DFT results

Si$_3$N$_4$/Al$_{0.25}$Ga$_{0.75}$N system (polar Al$_{0.25}$Ga$_{0.75}$N orientations), N atom (bonded to 1 Al at 1.81 Å and 2 Ga at 1.85 Å; 3.7 Å from the defect's centre; 1.0 Å into the Al0.25Ga0.75N from the interface at the N face (000-1) of Al0.25Ga0.75N) at an N vacancy (charge -1; 2.3 Å into the amorphous Si3N4 from the interface at the N face (000-1) of Al0.25Ga0.75N) in a stack
functional: PBEsol ΔSCF on HSE06 geometries
remark: atoms' shifts narrowly missed their lab check; one small model of the interface; includes a wider rearrangement of the stack; a bond of the stack has broken; a lower structure may be missing
final-state (screening) part of the N 1s shift (relative to the mean line inside the Al0.25Ga0.75N without the defect): 0.07 eV